Computed values

compound  symmetry  case  functional  remark  highest Γ-point phonon frequency [cm^-1]
CrRh4  I4/m  +1% uniaxial strain along [100]  SevenNet-0 (machine-learned potential)  without LO-TO splitting  201